Simulation summary

## amorphous InGaZnO4 of low density (5.24 g/cm³), Zn atom (bonded to 4 O; 3.43 Å from the defect) at an O vacancy holding two H (charge 0; as two H on metals; the missing O was bonded to 2 Ga and 1 Zn; nearest metals Ga at 1.7 Å, Ga at 1.9 Å, Zn at 3.4 Å, In at 3.9 Å and Ga at 4.1 Å)
HSE06 on r2SCAN geometries results
remark: such values missed their lab check; a learned potential made the glass
⁶⁷Zn quadrupole coupling constant (C_Q): 28.9 MHz